Simulation summary

At the DFT-r2SCAN level, Ca₂Ge₃Li (space group Pnnm) shows a permittivity at 633 nm (ε1) of 13 and a permittivity at 633 nm (ε2) of 14.
At the DFT-r2SCAN level, SrNiGe2Si (space group I4mm) shows a permittivity at 633 nm (ε1) of 2.6 and a permittivity at 633 nm (ε2) of 15.
At the DFT-r2SCAN level, Ba2Mg12Al5 (space group R-3m) shows a permittivity at 633 nm (ε1) of -22 and a permittivity at 633 nm (ε2) of 26.
At the DFT-r2SCAN level, AlPd₂Zr (space group P6₃/mmc) shows a permittivity at 633 nm (ε1) of 11 and a permittivity at 633 nm (ε2) of 11.
According to r²SCAN+rVV10, AsSb₂Y₃ (space group P-3m1) has a permittivity at 633 nm (ε1) of 10 and a permittivity at 633 nm (ε2) of 11.
At the DFT-r2SCAN level, AsBaNi₂Sb (space group I4mm) shows a permittivity at 633 nm (ε1) of -0.03 and a permittivity at 633 nm (ε2) of 8.8.
At the DFT-r2SCAN level, Al₂GeSc (space group P4/mmm) shows a permittivity at 633 nm (ε1) of -10 and a permittivity at 633 nm (ε2) of 25.
At the DFT-r2SCAN level, Ag2Au4Zn5 (space group P2/m) shows a permittivity at 633 nm (ε1) of -20 and a permittivity at 633 nm (ε2) of 16.
At the DFT-r2SCAN level, Sc4AsPSe2 (space group P2/m) shows a permittivity at 633 nm (ε1) of 5.6 and a permittivity at 633 nm (ε2) of 5.3.
At the DFT-r2SCAN level, Cu₉Pd₂Rh (space group P4/mmm) shows a permittivity at 633 nm (ε1) of -9.3 and a permittivity at 633 nm (ε2) of 18.
At the r²SCAN+U level, YbFe2O4 (space group C2/m) shows a permittivity at 633 nm (ε1) of 4.1 and a permittivity at 633 nm (ε2) of 1.2.
At the DFT-r2SCAN level, LaNiZn (space group P-62m) shows a permittivity at 633 nm (ε1) of -5.0 and a permittivity at 633 nm (ε2) of 23.
According to DFT-r2SCAN, AlC₂Mo₄Zn (space group P-6m2) has a permittivity at 633 nm (ε1) of 0.17 and a permittivity at 633 nm (ε2) of 17.
At the DFT-r2SCAN level, ErMgSn (space group I4/mmm) shows a permittivity at 633 nm (ε1) of 7.1 and a permittivity at 633 nm (ε2) of 15.
At the DFT-r2SCAN level, Ba₃Bi₂O₇ (space group I4/mmm) shows a permittivity at 633 nm (ε1) of 2.3 and a permittivity at 633 nm (ε2) of 0.11.
According to DFT-r2SCAN, AuMgPd (space group Cm) has a permittivity at 633 nm (ε1) of -7.3 and a permittivity at 633 nm (ε2) of 14.